{"formula": "monoclinic ZrO2", "sg": "P21/c", "case": "Se on O's site, charge +1, spin 1/2, on the O site with 3 Zr at a mean 2.09 Å, about C1 symmetry, nucleus: Zr with 6 O at 2.03 to 2.25 Å and 1 Se at 2.95 Å, 2.95 Å from the atom with the most spin", "xc": "r²SCAN on HSE06 geometries", "remark": "this charge is never the stable one", "⁹¹Zr quadrupole coupling constant C_Q [MHz]": -47.0, "site spin magnetisation (Voronoi-cell integration) [electrons]": 0.026}